reaction Ru(chd)* → Ru* + chd* on Al/Ru-terminated RuAl(110), chd: 1,3-cyclohexadiene by rev-vdW-DF2 (remark: this method puts whole depositions too far uphill) => ΔE_rxn (species adsorbed separately) 0.25 eV